{"formula": "Co2Rh3Pt3", "sg": "No. 47", "xc": "r²SCAN", "plasma frequency [eV]": 6.12, "rms Fermi velocity [×10⁵ m/s]": 4.76, "resistivity times mean free path [×10⁻¹⁶ Ω m²]": 6.97, "lowest plasma frequency [eV]": 5.91, "highest plasma frequency [eV]": 6.47, "resistivity times mean free path along best axis [×10⁻¹⁶ Ω m²]": 6.45}